At the DFT-PBE level, ordered Ta0.8Nb0.2C (C2/m) shows a near-Fermi-level density of states (DOS, window half-width ≈ 0.4 eV) of 0.316 states/eV per atom.
At the optB88-vdW level, a neutral Al-on-V antisite (site 1 of 3) in TiV3Al2C2 (P3m1) (32-atom cell) shows a near-Fermi-level density of states (DOS, window half-width ≈ 0.4 eV) of 0.503 states/eV per atom.
At the DFT-r2SCAN level, TiMoN2 (P-6m2) shows a near-Fermi-level density of states (DOS, window half-width ≈ 0.4 eV) of 0.446 states/eV per atom.
According to DFT (LDA), neutral Li_Y in Li2Y (Fd-3m) (calculated in a cell of 24 atoms) (remark: doubtful: the average over energy may be far from the value at the Fermi level itself, and can even change the other way) has a near-Fermi-level density of states (DOS, window half-width ≈ 0.4 eV) of 0.955 states/eV per atom.
According to DFT-PBEsol, neutral Si_W in tetragonal tungsten silicide ((001)-oriented, in-plane biaxial strain of -3.6%, supercell size 27 atoms) has a near-Fermi-level density of states (DOS, window half-width ≈ 0.4 eV) of 0.246 states/eV per atom.
At the PBE+D3 level, Al_Hg (site 3 of 3) in ordered Sr1.5Ca1.5Hg2 (Amm2) (dopant: Al, 12.5%) shows a near-Fermi-level density of states (DOS, window half-width ≈ 0.4 eV) of 0.879 states/eV per atom.
At the DFT-PBE level, Bi_Ge (site 3 of 6) in Sc5Ta5Ge6 (Pm) (dopant: Bi, 16.7%) shows a near-Fermi-level density of states (DOS, window half-width ≈ 0.4 eV) of 0.710 states/eV per atom.
According to DFT-PBE, C_N in In2NAs (R3m) ((0001) biaxial strain ε_∥ = -2% (ordered-cell indexing), 1 of 7 sublattice sites) has a near-Fermi-level density of states (DOS, window half-width ≈ 0.4 eV) of 0.190 states/eV per atom.
According to DFT-r2SCAN, Ti_Sc in Sc2BC2 (I4/mmm) (site fraction 1/10) has a near-Fermi-level density of states (DOS, window half-width ≈ 0.4 eV) of 0.328 states/eV per atom.
At the DFT-PBEsol level, P_S in cuprous sulfide (I41/amd) (doped at 1 in 8, biaxially strained by +0.75% in the (001) plane) (remark: doubtful) shows a near-Fermi-level density of states (DOS, window half-width ≈ 0.4 eV) of 0.175 states/eV per atom.
According to rev-vdW-DF2, Sb_S (next to 3 Ta) in MoTaS2Se2 (P3m1) (site fraction 1/8) has a near-Fermi-level density of states (DOS, window half-width ≈ 0.4 eV) of 0.365 states/eV per atom.
At the DFT-r2SCAN level, Al substituting for Ge (next to 6 Co and 3 Ti) in Ti3Co3Ge2Si (P3) (1 in 6) shows a near-Fermi-level density of states (DOS, window half-width ≈ 0.4 eV) of 0.656 states/eV per atom.